First-principles data

compound & theory & remark & thermochemical threshold energy at 0 K [eV] \\
\hline
dissociative electron attachment to gas-phase CH2FCl yielding CH2F⁻ + Cl & B2GP-PLYP-D3(BJ)//ωB97X-D3(BJ) & not checked against measurements & 3.39 \\
gas-phase dissociative electron attachment e⁻ + HfCp(NMe2) → Hf(NMe2) + Cp⁻ & r2SCAN-D4//ωB97X-D3(BJ) & not checked against measurements & 2.48 \\